DFT results

compound & system & theory & remark & ΔE vs. N(ads) [eV] \\
\hline
interstitial N atom just below the stepped (10$\bar{1}$5) surface of ruthenium & N coverage 4.9 atoms/nm² (5 per cell), most weakly bound atom at its most stable site 2.15–4.3 Å below the surface, the rest staying adsorbed & rev-vdW-DF2 & this method missed its lab check on pure metals & 2.56 \\